MnAg2SnTe4 (I-42m) by MACE-MPA-0 (machine-learned potential) → ΔEf -0.18 eV atom⁻¹
Ni10SnSi (C2/m) by DFT-r2SCAN → ΔEf -0.12 eV atom⁻¹
InGa5Sb6 (R3) by DFT-r2SCAN → ΔEf -0.21 eV atom⁻¹
BaSrZnGa (R3m) by DFT-HSE06 (remark: doubtful: it includes the strain energy of another functional's geometry) → ΔEf -0.29 eV atom⁻¹